DFT results

Task: estimate the HSE06 result for fluorite AmO2 (+2.25% biaxial strain parallel to (001), zero out-of-plane strain).
Answer: net spin moment 1.7 Bohr magnetons per atom

Q: What does rev-vdW-DF2+U give for La3Si2 (space group P4/mbm) (on the lattice of Pu3Si2)?
A: The DOS near E_F (about ±0.2 eV) is 1.049 states/eV per atom.